Task: estimate the r²SCAN on HSE06 geometries result for a vacancy of O in rutile TiO2 in P42/mnm (charge +1, spin 1/2, about Cs symmetry, nucleus: Ti with 6 O at 1.99 to 2.05 Å, with the most spin) (remark: hardly checked against measurements for such a metal; the defect's images may have set the spin's place; much of the isotropic part may be the PAW potential's error; its structure isn't quite that of the measured centre; the orbital term is left out, and may be large; in a test radical the isotropic part was over 25% off the all-electron value).
Answer: isotropic hyperfine parameter a for ⁴⁷Ti 9.98 MHz